Computed values

formula, symmetry, case, functional, remark, result, measured
NbO2I, Pnma, -, r2SCAN+D4, -, average volume per atom 19.6 A^3/atom, -
SrPtAs, P213, -, r2SCAN+rVV10, -, K_0 85 GPa, -
Fe20Al3B6, Fm-3m, -, r2SCAN meta-GGA, -, shear modulus 88 GPa; Young's modulus (Y) 227 GPa, -
La2Sc2O, P4/mmm, (111)-oriented surface, r2SCAN meta-GGA, perhaps lowered by a distortion, surface energy γ 1.19 J/m², -
Ni6SbTe2, I4mm, -, r2SCAN+rVV10, -, ΔE_f -0.15 eV/atom, -
CaFe2O4-type CaGa2O4, -, (001)-oriented surface, r2SCAN meta-GGA, -, surface energy γ 1.31 J/m², -
ordoñezite (ZnSb2O6), -, -, HSE06 hybrid DFT, -, static dielectric constant ε_0 11.5, -
Sr5Ir6O18, Im-3, -, r2SCAN meta-GGA, -, "principal plasma energy ratio ħω_p,mid/ħω_p,max 1; flat-surface solar absorptance 73 %; luminous transmittance in daylight (10 nm film) 81 %; −ε′/ε″ (633 nm) 0.00; reflectivity at 633 nm 11 %; difference in %R between polarizations (λ = 633 nm) 0 points", -
CaLaC, R3m, -, r2SCAN meta-GGA, -, volumetric mass density 3.75 g/cm^3; formation energy with respect to competing phases 90 meV atom⁻¹; atomization energy per atom 4.65 eV/atom; DOS at E_F 0.40 per eV per atom, -
K2NiF4-type Ba2SnO4, -, -, r2SCANh, -, ΔE_f -2.61 eV/atom, -
Cu2ZnGeTe2S2, C2, -, HSE06 hybrid DFT, -, total magnetic moment per atom 0.00 μB/atom, -
TiCuSiAs, P4/nmm, -, "Meep, on r2SCAN", -, wire-grid polarisation extinction ratio for 365 nm light 37.3 dB; wire-grid transmission for the passed polarisation at 365 nm 64 %, -
Ba2WO5, Pnma, (001)-oriented surface, r2SCAN meta-GGA, -, surface energy γ 0.48 J/m², -
VSbO4, I41md, -, r2SCAN meta-GGA, -, average volume per atom 11.0 A^3/atom, -
LaAu4Sn12, Im-3, -, r2SCAN meta-GGA, -, average volume per atom 26.1 A^3/atom, -
Mn2TiO4 spinel, Fd-3m, -, r2SCAN+U, -, total magnetic moment per atom 0.00 μB/atom, saturation moment per atom 0.0643 μB (spinel)